First-principles data

Compound, Space group, Functional, Remark, Highest phonon wavenumber at q = 0 (without LO–TO splitting) [cm⁻¹]
tetragonal AgCuAl2, No. 119, GGA-PBEsol, without LO-TO splitting, 318
orthorhombic ordered GaAs0.5Sb0.5, No. 25, r²SCAN, without LO-TO splitting, 258